Computed values

Within PBEsol on r²SCAN geometries, the recoil ejection of SiH3 from the surface of surface formed when 13.5 H atoms per nm² are added to clean Si(100) with p(2×2) dimer buckling (kick along the outward normal to the group SiH3 as a whole, which has 1 Si-Si bond to the surface and whose Si lies 0.90 Å below the highest atom, 1.18 nm² cell at 0 K) (remark: the same calculation in r2SCAN missed its lab check on differences between elements' cohesive energies) is found to have an energy to remove a neutral SiH3 fragment to infinity without any relaxation of 3.12 eV.